We ran GFN1-xTB (tight binding) on Ga3Al5PAs7 (Pm) (-0.8% uniaxial strain along [001]) and found that its atomic volume is 22.3 A^3/atom. We ran MACE-MPA-0 (machine-learned potential) on TaMn2Ga (Fm-3m, No. 225) and found that its longitudinal wave velocity of the polycrystalline aggregate is 5.605 km s⁻¹, its transverse acoustic velocity v_T in polycrystalline form is 3.123 km s⁻¹ and its Debye temperature from elastic constants is 431.1 K. We ran rVV10 on C8H8Br4 (P21/c, No. 14) (at 0.5 GPa) and found that its lowest q = 0 optical phonon frequency ν_opt (minus sign if imaginary) is 31.32 cm^-1. We ran PBEsol on Au2HgSiSSe3 (Cm, No. 8) (remark: without LO-TO splitting) and found that its maximum zone-center phonon frequency (no LO-TO splitting) is 492 cm^-1. We ran GFN1-xTB (tight binding) on In2Ga3As5 (Cm) and found that its lowest q = 0 optical phonon frequency ν_opt (minus sign if imaginary) is 26.77 cm^-1. We ran r2SCAN on Y4FeZn3 (P4/mmm, No. 123) (remark: without LO-TO splitting) and found that its maximum zone-center phonon frequency (no LO-TO splitting) is 161 cm^-1. When BaZrN2 (R-3m, No. 166) is calculated with SevenNet-0 (machine-learned potential), the formation energy per atom is -1.12 eV per atom. When CaMn2P2 (I4/mmm, No. 139) (spins ferromagnetic) is calculated with SOGGA11, the magnetic moment is 0.36 μB per atom.